Computed values

When PaCu2Rb2Se4 (No. 12) is calculated with r2SCAN+rVV10, the me* (4° from [001]) is 0.86 m₀, the electron mass parallel to the b-axis is 3.0 m₀ and the effective mass of electrons at an angle of 4° to the normal of the (100) plane is 11 m₀.

We ran r2SCAN on Ba2Pt5Au5 (Pmmm) and found that its elastic constant C11 is 245 GPa, its elastic constant C12 is 101 GPa, its elastic constant C13 is 91.9 GPa, its elastic constant C22 is 194 GPa, its elastic constant C23 is 86.0 GPa and its elastic constant C33 is 185 GPa.

We ran r2SCAN+U on NiNa3O3 (No. 2) and found that its volume per atom is 13 Å^3/atom.

We ran r2SCAN on Fe2Pt3Zn (P4/mmm) and found that its optical absorption per unit volume of a small spherical particle in water between 400 and 700 nm is 13 μm²/μm³ and its optical absorption per unit volume of a small spherical particle in water between 700 and 1350 nm is 5.4 μm²/μm³.

We ran r2SCAN on RbSb2PO12S2 (No. 2) and found that its elastic constant C24 is -3.0 GPa, its elastic constant C25 is 2.5 GPa, its elastic constant C26 is 4.8 GPa, its elastic constant C34 is -3.5 GPa, its elastic constant C35 is -4.8 GPa and its elastic constant C36 is -0.6 GPa.

When Re4ThSi2 (No. 58) is calculated with r2SCAN, the optical dielectric constant (real part, 633 nm) is 17 and the imaginary dielectric function ε2(633 nm) is 20.

We ran r2SCAN on In6Ni6La (No. 71) and found that its total magnetic moment per atom is 0.0 μB per atom.

We ran r2SCAN + spin-orbit coupling on TiFe2Pd8 (C2/m) and found that its anisotropy constant K is 0.18 MJ/m³, its magneto-crystalline anisotropy energy E_MCA is 0.088 meV per magnetic atom, its μ₀H_K is 0.83 T, its magnetic hardness parameter √(K/(μ₀M_s²)) is 0.88, its theoretical (BH)_max is 57 kJ/m³ and its spin-only saturation magnetization μ₀M_s is 0.54 T.